Calculations on Sc substituting for Hf (site 2 of 3) in Hf2TiC3 in P2/m (12.5% Sc) with PBEsol yield an a of 5.528 Å, a b of 3.193 Å, a lattice parameter c of 7.815 Å, an average bond length at the dopant site (6 nearest neighbors) of 2.320 Å and a ΔV_atom/V_atom of -0.070 %. With r2SCAN, we obtain for the Nowotny–Juza LiMgAs(110) surface (film thickness 6.6 Å) a surface energy of 0.78 J/m^2. With PET-OMat-S+D3(BJ) (machine-learned potential), we obtain for a 2D form of indium monosulfide in C2/m (2-layer stack) an energy of cleavage of 0.57 J/m^2. Calculations on Ta₃MoSe₈ in P1 with PBE+D3(BJ) yield an a of 3.394 Å, a b of 5.878 Å and a lattice parameter c of 12.62 Å.